Computed values

When Ba2Mg4AgAuSi2 [Amm2] is calculated with PBEsol, the density of states within about 0.4 eV of the Fermi level is 0.433 states/eV per atom and the energy of mixing from BaMg2AuSi and BaMg2AgSi in the I4mm structure is -0.185 meV/atom. When YCd<sub>15</sub>Se<sub>16</sub> [Im-3m] is calculated with TM, the density of states within about 0.4 eV of the Fermi level is 0.070 states/eV per atom.